1. tetragonal niobium trialuminide (I4/mmm), D022 structure, in tension along [101], other stresses relaxed: r²SCAN distance between the Nb-Al neighbours that the load stretches most (at 0% tensile strain) 2.875 Å, distance between the Nb-Al neighbours that the load stretches most (at 1% tensile strain) 2.902 Å, distance between the Nb-Al neighbours that the load stretches most (at 2.5% tensile strain) 2.945 Å, distance between the Nb-Al neighbours that the load stretches most (at 5% tensile strain) 3.019 Å, distance between the Nb-Al neighbours that the load stretches most (at 7.5% tensile strain) 3.097 Å, distance between the Nb-Al neighbours that the load stretches most (at 10% tensile strain) 3.180 Å
2. CH3CH2OH* → CH3CH2O* + H* on Ir(111) with 2.5 nm⁻² of preadsorbed N,N'-dimethylacetamidinate, 1.61 nm² cell, Me-amd: N,N'-dimethylacetamidinate: RPBE//rev-vdW-DF2 (remark: it binds differently on the clean surface; the clean surface's cell may differ in width) energy of the transition state less that on the clean surface, both relative to the gas 0.20 eV
3. bare monoclinic ZrO2(-111), Cl atom (bonded to Si) of intact adsorbed SiH2Cl2, coverage 0.75 per nm²: HSE06 ΔSCF on r2SCAN+rVV10 geometries (remark: not checked against measurements; at best metastable, as a reacted form is lower) core-level Cl 2p3/2 binding-energy shift (relative to Cl bonded to Si in gaseous SiH2Cl2) -3.10 eV
4. diamond C(111):H surface (one H per top-layer C), band of the antisymmetric deformation of CH3 bonded to N (mixed with the umbrella of CH3 bonded to N; 12 modes per cell) at the reacting site after the step C-H* + Hf(NMe2)4 → C-Hf(NMe2)3* + HNMe2, 0.9 nm² cell: r2SCAN+rVV10 (remark: not checked against measurements; the product may have lower forms) infrared intensity (per cell, field normal to the surface) 18 km/mol
5. the reaction Ni(iPr-amd)2* → Ni(iPr-amd)* + iPr-amd* on Ni/Si-terminated NiSi(010) (axes b < a < c), iPr-amd: N,N'-diisopropylacetamidinate: r2SCAN+rVV10//rev-vdW-DF2 (remark: this method puts whole depositions too far uphill; the surface itself rearranges) reaction energy (each species adsorbed separately) -2.99 eV
6. amorphous indium-zinc oxide (2:1 In:Zn), O atom (neighbours Zn at 1.91 Å (which has 4 O), Zn at 1.92 Å (4 O), In at 2.09 Å (5 O), Zn at 2.11 Å (5 O); 3.36 Å from the defect) at an O vacancy holding one H (charge -1; as H on metal; the missing O was bonded to 3 In; nearest metals In at 1.9 Å, In at 2.0 Å, In at 2.7 Å, Zn at 3.0 Å and Zn at 3.1 Å): HSE06 ΔSCF on r2SCAN geometries (remark: not checked against measurements; a learned potential made the glass; it may ionize in a larger cell; metals trap two of the electrons, and in HSE06 such forms are almost never as stable as charge +1; without the cell's charged background, about 0.2 eV higher per unit of positive charge) core-level O 1s binding-energy shift (relative to its element's mean in the defect-free film) -0.10 eV
7. polar Pca2₁ phase of Hf0.5Zr0.5O2 with 12.5 cat.% Sc and 6.25 cat.% W, stress-free, one quasi-random Hf13Zr13Sc4W2O64 cell: LDA (remark: not checked against measurements) Hill bulk modulus 211 GPa, Hill shear modulus 108 GPa
8. bare rutile GeO2(110), etch step *Ge + *OH + HCl(g) → *Ge-Cl + H2O(g) (HCl turning OH into H2O; once the site has reacted with 1 HCl), 1.07 nm² cell: r2SCAN+rVV10 (remark: not checked against measurements; a better way to the gas may need less; sensitive to the slab's thickness) desorption energy of the gaseous product 2.28 eV
9. a 2-atom Sb cluster on Ru(0001), with a full layer of H in fcc hollows, unreacted with the surface: PBEsol (remark: the same calculation in r2SCAN+rVV10 missed its lab check) energy of the heaped or upright form less the flat-lying form 2.65 eV
10. cubic ordered ZnSe0.25S0.75 (P-43m), Sc(Zn) center, an ordered alloy: DD-RSH-CAM (remark: a lower state may be missing; a further charge may be stable; this method missed its lab check) highest stable charge 1 e, lowest stable charge -1 e
11. a-InGaZnO (In:Ga:Zn = 1:2:1), O atom (bonded to 1 In and 2 Ga at 1.84 to 2.15 Å), defect-free, quenched sample 6: LAK on r2SCAN geometries (remark: such values missed their lab check; a learned potential made the glass) quadrupole coupling C_Q of ¹⁷O 3.87 MHz
12. amorphous In-Ga oxide (In:Ga = 2:1), In atom (bonded to 6 O; to 7 O without the defect; 2.16 Å from the defect) at an O vacancy (charge +2; the missing O was bonded to 2 In and 1 Ga; nearest metals Ga at 2.0 Å, In at 2.2 Å, In at 2.6 Å, In at 3.0 Å and Ga at 3.4 Å): r²SCAN (remark: not checked against measurements; a learned potential made the glass; without the cell's charged background, about 0.2 eV higher per unit of positive charge; with the core hole its sign may differ) initial-state In 1s binding-energy shift (relative to its element's mean in the defect-free film) 0.08 eV, initial-state In 1s binding-energy shift (relative to the same atom without the defect) 0.00 eV
13. O-vacancy defect near the HfO2(100) (orthorhombic)/SiO2 (amorphous) interface, 1.9 Å into the amorphous SiO2 from interface 1, total charge 0, reaction: Si-Si + H2O → Si-OH + H-Si: r2SCAN + transition-state theory with a kT/h prefactor (remark: one path at one site in one model; the bonds that change differ from those named; not checked against measurements) log10 of the zero-point-corrected forward rate per second (at 125 °C) -12.9, log10 of the zero-point-corrected forward rate per second (at 400 °C) -2.1, log10 of the zero-point-corrected reverse rate per second (at 125 °C) -7.8, log10 of the zero-point-corrected reverse rate per second (at 400 °C) 0.9
14. aqueous reaction HOCl + H16OSi10 (SMILES O[SiH]1[SiH]2[SiH2][SiH]3[SiH2][SiH]([SiH2]2)[SiH2][SiH]1[SiH2]3) → HCl + H16O2Si10 (SMILES O[SiH]1O[SiH]2[SiH2][SiH]3[SiH2][SiH]([SiH2]2)[SiH2][SiH]1[SiH2]3), undissociated molecules at 1 mol/L in pure water, no explicit solvent: r2SCAN-D4/SMD//B3LYP-D4 (remark: checked against only a few measurements) Gibbs energy of reaction at 25 °C -406.1 kJ/mol
15. hydroxylated α-cristobalite SiO2(101) (single silanols, 4.9 OH/nm²), Cl atom (bonded to Ga; accepting 2 H bonds from O) of intact adsorbed GaMe2Cl, coverage 0.61 per nm²: HSE06 ΔSCF on r2SCAN+rVV10 geometries (remark: not checked against measurements) core-level Cl 2p3/2 binding-energy shift (relative to Cl bonded to Ga in gaseous GaMe2Cl) -0.56 eV
16. amorphous Al2O3 surface at a coverage of 7.2 OH per nm², C atom (bonded to 3 H and C; 2.3 Å above the adsorbate-free surface's top heavy atom) of intact adsorbed Hf(NEtMe)4, coverage 0.45 per nm²: HSE06 ΔSCF on r2SCAN+rVV10 geometries (remark: its lab check passed, but had no case like this; one small patch, and a learned potential made the glass; the surface is metastable, as it has a lower form; at best metastable, as a reacted form is lower) core-level C 1s binding energy (from the vacuum level of the adsorbate-free surface, calibrated to one measured line) 289.65 eV